HSE gives substitutional germanium on the yttrium site neighboring substitutional germanium on the yttrium site in cubic Y₂O₃ (Ia3̄, #206) (remark: shallow levels aren't counted) a highest stable charge state q_max of 2 e.
HSE predicts that the (10-10) surface of CuAuGa2O4 (P-6m2) (ending in CuO2 over 2 Ga, from the bulk band edges) has an electron affinity χ of 4.04 eV.
DD-RSH-CAM gives substitutional bromine on the selenium site in Sr₂Si₂Se₅ (P2₁/c, #14) (4e site (0.33, 0.51, 0.29)) (remark: further charges may be stable) a (1+/1-) defect level above the top of the valence band of 2.79 eV and a (1+/1-) defect level below the bottom of the conduction band of 0.47 eV.
r²SCAN predicts that a neutral missing lithium atom in Li₄LaAg₅ (P4/mmm, #123) (Wyckoff site 2g, x = 0, y = 0, z = 0.23, lithium-rich environment) (remark: Another defect let the crystal relax to a form that is 5 meV per atom lower, so the crystal may be unstable, though in a metal so small a gain may come from the sampling of k-points) has a formation energy before geometry optimization of 1.18 eV and a net moment change of 0.1 μ_B.
r²SCAN predicts that the GdTl (001) surface (P4/mmm, #123) (Gd-terminated, with Tl beneath and, on the other side, Tl-terminated, with Gd beneath) has a surface energy γ̄ (mean of top and bottom surfaces) of 1.21 J m⁻² and an average isotropic surface stress (positive = tensile) of -0.1 N/m.
r²SCAN gives the antiperovskite Mn₃PtN (100) surface (MnPt-terminated, with Mn₂N beneath) a work function of 4.66 eV.
HSE gives the (130) surface of BaLaAgTe3 (Cmcm) (ending in Ag over BaTe, from the bulk band edges) an electron affinity χ of 3.00 eV.
r²SCAN gives the Ti₄InN (010) surface (Cmcm, #63) (terminated by 2 Ti, with TiInN beneath) a surface energy γ of 2.02 J m⁻².
r2SCAN with HSE06 band edges gives a missing selenium atom in CdZn₄Se₅ (I4̄m2, #119) (4f site at (0, 0.5, 0.06)) (remark: further charges may be stable) a (2+/0) defect level above the top of the valence band of 0.87 eV and a (2+/0) defect level below the bottom of the conduction band of 1.24 eV.
r²SCAN predicts that the SrTiO₃ (011) surface (Imma, #74) (terminated by O (out of SrO₂), with Ti beneath, from the bulk band edges) has an electron affinity χ of 5.15 eV. In experiments on SrTiO3 (perovskite, Pm-3m), the electron affinity is 4.1 eV.
r²SCAN predicts that the Au₃SnSb₂ (101) surface (I4/mmm, #139) (terminated by half a layer of Sn, with Au beneath) has a mean tensile surface stress (τ11 + τ22)/2 of -0.7 N/m.
r²SCAN predicts that the RbCd(CO₃)F (0001) surface (P6̄m2, #187) (CdCO₃-terminated, with RbF beneath, from the bulk band edges) has an ionization energy of 6.30 eV.
DD-RSH-CAM predicts that indium on the strontium site in SrIn₂Se₄ (Fddd, #70) (Wyckoff position 16f (0.12, 0.37, 0.12)) (remark: further charges may be stable) has a (1+/0) defect level above the top of the valence band of 1.19 eV, a donor ionization energy (1+/0) of 1.83 eV, an acceptor ionization energy (0/1-) of 1.55 eV and a (0/1-) defect level below the bottom of the conduction band of 1.47 eV.
r2SCAN+rVV10 with HSE06 band edges gives substitutional indium on the cadmium site in MgCd₄Se₅ (I4̄, #82) (at the defect's most favorable μ limit) a midgap formation energy of -0.41 eV.
HSE predicts that substitutional fluorine on the carbon site neighboring substitutional arsenic on the silicon site in 4H-SiC (P6₃mc, #186) has a (2+/1+) defect level above the top of the valence band of 1.96 eV, a (2+/1+) defect level below the bottom of the conduction band of 1.18 eV, a (1+/0) defect level above the top of the valence band of 2.45 eV and a donor ionization energy (1+/0) of 0.69 eV.
r²SCAN predicts that the (001) surface of ScTiCu4In2 (P4/mmm) (ending in ScIn over 2 Cu) has a work function of 3.86 eV.